crystal & space group & case & functional & remark & result \\
\hline
reaction Mo(Cp)* → Mo(cyclo[CCHCHCHCH])* + H* on Mo(321) & - & - & harmonic transition-state theory on rev-vdW-DF2 & this method missed its lab check on barriers & log10 k_fwd (s⁻¹) at 200 °C 9.5; log10 k_fwd (s⁻¹) at 300 °C 10.2; log10 k_fwd (s⁻¹) at 400 °C 10.7; log10 of the reverse rate constant in s⁻¹ at 300 °C, per site at unit coverages 4.6 \\
rutile TiO2 & P42/mnm & Sb incorporated on the Ti sublattice (SbTi) & HSE & this method missed its lab check on levels & emission FWHM at 300 K for hole capture in charge state 0 0.64 eV \\
Si dangling bond (backed by two Ge and one Si) with added Cl near the interface of HfO2/SiO2 on Si0.75Ge0.25(001) strained to Si & - & 0.6 Å into the Si0.75Ge0.25 from interface 4, lower (001) face of Si0.75Ge0.25 against SiO2 & r²SCAN & one site in one model; the site was built around H, so may be tight; a lower structure may be missing; not checked against measurements & energy released on binding a free Cl atom, with the defect in charge state 0 both before and after 3.23 eV; binding energy relative to an isolated Cl atom (positive if bound) with the Fermi level at the valence band maximum of Si0.75Ge0.25 3.23 eV; BE w.r.t. free Cl atom (positive = bound, midgap EF in Si0.75Ge0.25) 3.22 eV; binding energy relative to an isolated Cl atom with the Fermi level at the conduction band minimum of Si0.75Ge0.25 (positive = bound) 2.94 eV \\
Gd-doped polar orthorhombic ZrO2 (Pca2₁) with Gd on 6.25% of cation sites and charge-compensating vacancies on 1.56% of O sites & - & epitaxially strained to the (001) plane of the polar phase at +2% biaxial strain, in its own lowest-energy orientation, single Zr30Gd2O63 SQS & r²SCAN & not checked against measurements & smallest of the three pseudocubic lattice parameters 5.042 Å; second-longest pseudocubic lattice parameter 5.201 Å; length of the longest pseudocubic cell edge 5.398 Å \\
amorphous indium gallium zinc oxide with an atomic ratio of In:Ga:Zn = 3:1:2 & - & O atom (of a hydroxyl; neighbours In at 2.32 Å (which has 6 O), In at 2.34 Å (6 O), In at 2.36 Å (6 O); H at 0.972 Å; 0.97 Å from the defect) at interstitial H (charge +1; as a hydroxyl; nearest metals In at 2.6 Å, In at 2.6 Å, In at 2.7 Å, In at 3.1 Å and In at 3.3 Å) & HSE06 on r2SCAN geometries & such values missed their lab check; a learned potential made the glass & NQCC C_Q for ¹⁷O -5.60 MHz; electric field gradient asymmetry parameter 0.48 \\
CHNH2* → CNH2* + H* on Al/Rh-terminated RhAl(110) & - & - & harmonic transition-state theory on optB88-vdW//rev-vdW-DF2 & the same calculation in rev-vdW-DF2 missed its lab check on barriers & log10 k_fwd (s⁻¹) at 200 °C 5.9; log10 k_fwd (s⁻¹) at 300 °C 7.1; log10 k_fwd (s⁻¹) at 400 °C 8.0; log10 of the reverse rate constant in s⁻¹ at 300 °C, per site at unit coverages 5.0 \\
monoclinic ZrO2 & P21/c & Fe on Zr's site, in its lowest form at each charge & HSE & the supercell may bias an open shell's anisotropy; not checked against measurements & shift of the defect formation energy on -1.5% hydrostatic volume change, q = -1, Fermi level pinned at the valence band maximum -36 meV; shift of the defect formation energy on +1.5% hydrostatic volume change, q = -1, Fermi level pinned at the valence band maximum 50 meV; ΔE_form (-2% biaxial strain, (001) plane, q = -1, EF at VBM) -62 meV; ΔE_form (+2% biaxial strain, (001) plane, q = -1, EF at VBM) 62 meV; change in defect formation energy at -1% strain under uniaxial stress along [100], charge state -1, Fermi level at the VBM 20 meV; change in defect formation energy at +1% strain under uniaxial stress along [100], charge state -1, Fermi level at the VBM -17 meV \\
a-InGaZnO4 obtained at a quenching rate of 3 K ps⁻¹ & - & O atom (bonded to 1 In, 1 Ga and 2 Zn; 3.73 Å from the defect) at interstitial H (charge -1; as a hydroxyl; nearest metals Zn at 2.3 Å, Zn at 2.5 Å, In at 2.6 Å, In at 2.6 Å and Ga at 3.0 Å) & LAK on r2SCAN geometries & such values missed their lab check; a learned potential made the glass; it may ionize in a larger cell; metals trap two of the electrons, and in HSE06 such forms are almost never as stable as charge +1 & NQCC C_Q for ¹⁷O -3.46 MHz \\
a shorted capacitor of wurtzite Al0.67Sc0.33N (0001) between Pt(111) electrodes & - & 8 cation planes thick, ordered alloy with zigzag chains of the rarer cation, fcc Pt strained to fit the film, abrupt single-domain model, with 1/3 N removed and 1/3 O added for each outermost cation at its top interface & RPBE on r2SCAN+rVV10 geometries & not checked against measurements; such voltages were far off in lab checks, mostly with the wrong sign & top-minus-bottom electron barrier asymmetry at D = 0, expressed as a voltage -0.24 V \\
N dangling bond with three Ga back bonds close to the interface of Al2SiO5 on (0001) GaN & - & 1.0 Å into the GaN from interface 2, the N face, (000-1), of GaN against Al2SiO5, total charge 0, reaction: N• + H2 → N-H + H & RPBE & one path at one site in one model; not checked against measurements & energy change from the isolated neutral dangling bond and gaseous H2 to the initial state 0.49 eV; apparent reaction barrier measured from the isolated neutral dangling bond and gaseous H2 0.72 eV; FS energy referenced to the separated reactants, neutral dangling bond and gas-phase H2 0.19 eV; E(separated products) − E(separated reactants) -0.05 eV \\
Si at the grain boundary of a Σ3 (112)[1-10] symmetric tilt bicrystal of fcc Ir & - & taking the place of iridium atoms, 1.38 solute atoms per square nanometre & PBEsol + spin-orbit coupling + Landauer transport & the same calculation in r2SCAN missed its lab check on pure metals' clean boundaries; may not be converged & change in specific resistance relative to the clean grain boundary 0.062 fΩ m²; RA product 0.663 fΩ m²; mean electron reflectivity 55.8 %; Landauer conductance per unit area 0.8408 ×10¹⁵ S/m² \\
a-SiO2 (4.1 OH/nm²) & - & C atom (in a molecule with no bond to the surface; bonded to 3 H and N; one of 8 alike) of intact adsorbed Sn(NMe2)4, surface coverage 0.69 nm⁻² & HSE06 ΔSCF on r2SCAN+rVV10 geometries & its lab check passed, but had no case like this; one small patch, and a learned potential made the glass; the surface is metastable, as it has a lower form; at best metastable, as a reacted form is lower & BE(C 1s) relative to E_vac of the surface prior to adsorption (single-line experimental calibration) 291.57 eV \\
CuAu-ordered GaAlAs2 & P-4m2 & Ru on Al's site, an ordered alloy & r2SCAN with HSE06 band edges & such peaks were too low in GaN & free-to-bound emission peak (radiative electron capture, initial q = +1) 0.74 eV \\
a single Zn adatom on W(110) & - & unreacted with the surface & r2SCAN+rVV10 & this method missed its lab check & binding energy relative to the free atom (positive = bound) 1.96 eV \\
a free-standing (-111) film of 6 cation layers cut from monoclinic (P21/c) HfO2 & - & bare, doped with 2 Lu for Hf and 1 O vacancy per 44 Å² cell, dopants in the outermost cation layer & LDA on r2SCAN+rVV10 geometries & not checked against measurements & solution energy (taking up bixbyite Lu2O3 and giving off monoclinic HfO2) -0.194 eV per Lu; E_vac offset change vs. undoped film (dopant-side face − far face) -0.86 eV \\
(0001) surface of ruthenium with all fcc hollow sites occupied by hydrogen atoms & - & reaction SiMe3(NMe2) → SiMe3* + NMe2* (SiMe3(NMe2) = (dimethylamino)trimethylsilane), lateral cell area 1.01 nm², under 10 Pa of gas & transition-state theory on rev-vdW-DF2//r2SCAN+rVV10 & this method missed its lab check on sticking probabilities; another reaction may be faster; the product can fall back, so it assumes a further step that takes 1 s; with estimated vibrations & log₁₀ of the net reaction rate per surface site (s⁻¹) at 150 °C, side reactions ignored -23.0; log₁₀ of the net reaction rate per surface site (s⁻¹) at 250 °C, side reactions ignored -21.2; log₁₀ of the net reaction rate per surface site (s⁻¹) at 350 °C, side reactions ignored -19.9; log₁₀ of the net reaction rate per surface site (s⁻¹) at 450 °C, side reactions ignored -19.0 \\